formula, symmetry, theory, remark, E_form [eV/atom], lab value
Ti₃Rh, Fm3̄m, r²SCAN-L, "not the ground state; doubtful: the cells may be in different spin or electronic states, so their differences needn't come from the stated change", -0.4, -
Cd2Mg5Te7, R3m, GGA-PBEsol, -, -0.7, -
Pt₇Pd, Fm3̄m, r²SCAN, -, 0.0, -
K₂ZrBr₅I, I4mm, HSE, -, -1.7, -
CsC₈, P6/mmm, r²SCAN, -, -0.2, CsC8 (phase not stated): formation enthalpy -20.2 kcal/mol (298 K)
Bi₄Al₃N₇, R3m, GGA-PBEsol, doubtful, 0.1, -
Nb₃V₃C₂N₄, P3m1, r²SCAN+SOC, doubtful: it includes the strain energy of another functional's geometry, -1.0, -
VPtS₃Te, P3m1, HSE, doubtful: it includes the strain energy of another functional's geometry, -0.6, -
CaGeIn₄O₈, R3m, HSE, -, -1.7, -
In₂Ga₅Sb₄As₃, Cm, PET-OMAD-S (machine-learned potential), -, -0.2, -
Ga₂AlN₂As, P3m1, r²SCAN+D3(BJ), -, -0.6, -
CaAg₃Au₂, Imm2, LDA, doubtful: it includes the strain energy of another functional's geometry, -0.3, -
Hf2ZrS4Te2, P3m1, optB88-vdW, -, -1.5, -
BaPbS2, Pm, PET-MAD-S 1.6 (machine-learned potential), -, -1.6, -
SrAs₂Se₂S₂, P1, GGA-PBEsol, -, -0.7, -
Zr₄InC₂Se, P6̄m2, r²SCAN, -, -1.1, -
ZrAgGa, F4̄3m, PET-OMat-S (machine-learned potential), -, -0.1, -
TaW2NbP4, P-6m2, WC, doubtful: it includes the strain energy of another functional's geometry, -0.8, -
Ag2HgSiS4, Pmn21, MACE-MPA-0 (machine-learned potential), -, -0.3, -
ZrNb2Si6, C222, HSE, -, -0.6, -
CuAu3Sn4Sb4, P-43m, SevenNet-0 (machine-learned potential), -, 0.0, -
TlInS, Cmcm, LDA, doubtful: it includes the strain energy of another functional's geometry, -0.3, -
LaYCu₂O₂Te₂, P4mm, HSE, -, -2.0, -
YCuIn, P6̄2m, PET-MAD-S 1.6 (machine-learned potential), -, -0.5, -